Simulation summary

compound	symmetry	case	functional	result
Ta2Nb3O12	Pbcn	(100) surface	r2SCAN	work function 4.57 eV
Sc2CuSb4	P-4m2	-	r²SCAN+rVV10	density 6.66 g/cm³; energy above competing phases 59 meV/atom; cohesive energy 3.98 eV/atom; states at Fermi level 0.37 per eV per atom
Y6GaSe3S2	C2/m	-	r²SCAN+rVV10	volume 23.2 Å³/atom
CsGdBeTe3	Cmcm	-	r2SCAN	formation energy -1.23 eV/atom
Ca3Ga3N5	P-1	-	r2SCAN	computed band gap 2.24 eV
DyFe2Al2B	P4/mmm	-	r2SCAN	density 6.43 g/cm³; energy above competing phases 83 meV/atom; states at Fermi level 0.47 per eV per atom
Th4Ru7Sb6	Im-3m	-	r²SCAN+rVV10	volume 20.4 Å³/atom
Cs2CoO3	Cmce	-	r²SCAN+U	shear modulus 15 GPa; Young's modulus 38 GPa